DFT results

At the DFT (r2SCAN) level, a Zn atom (bonded to 4 O; 2.98 Å from the defect) at an O vacancy (charge +2; the missing O was bonded to 1 In and 3 Zn; nearest metals Zn at 1.9 Å, Zn at 2.3 Å, In at 2.3 Å, Zn at 2.6 Å and Zn at 2.9 Å) in indium zinc oxide (amorphous, 1 In per 2 Zn) (remark: such values missed their lab check; a learned potential made the glass) shows a ⁶⁷Zn quadrupolar coupling constant C_Q of -17.9 MHz and an asymmetry parameter η of the electric field gradient tensor of 0.23. At the DFT (r2SCAN) level, a Zn atom (bonded to 4 O; to 5 O without the defect; 2.42 Å from the defect) at an O vacancy holding two H (charge 0; as two H on metals; the missing O was bonded to 1 Ga and 3 Zn; nearest metals Ga at 1.7 Å, Zn at 2.2 Å, Zn at 2.4 Å, Zn at 2.5 Å and Zn at 3.3 Å) in gallium zinc oxide (amorphous, 1 Ga per 2 Zn) (remark: such values missed their lab check; a learned potential made the glass; includes a lasting rearrangement of the glass) shows a ⁶⁷Zn quadrupolar coupling constant C_Q of 23.1 MHz and an asymmetry parameter η of the electric field gradient tensor of 0.88. At the DFT (r2SCAN) level, a Zn atom (bonded to 4 O; 2.02 Å from the defect) at an O vacancy holding one H (charge +1; as H on metal; the missing O was bonded to 2 In and 2 Zn; nearest metals Zn at 2.0 Å, Zn at 2.0 Å, In at 2.2 Å, In at 2.9 Å and Zn at 3.2 Å) in indium zinc oxide (amorphous, 1 In per 5 Zn) (remark: such values missed their lab check; a learned potential made the glass) shows a ⁶⁷Zn quadrupolar coupling constant C_Q of 31.8 MHz and an asymmetry parameter η of the electric field gradient tensor of 0.05. According to DFT (r2SCAN), a Zn atom (bonded to 4 O; 3.38 Å from the defect) (the higher in coupling of 2 such) at interstitial H (charge -1; as H on metal; nearest metals Zn at 1.7 Å, Zn at 1.8 Å, Zn at 2.4 Å, Zn at 3.0 Å and Zn at 3.3 Å) in indium zinc oxide (amorphous, 1 In per 3 Zn) (remark: such values missed their lab check; a learned potential made the glass; it may ionize in a larger cell; usually not the lowest form at this charge) has a ⁶⁷Zn quadrupolar coupling constant C_Q of 37.3 MHz and an asymmetry parameter η of the electric field gradient tensor of 0.60.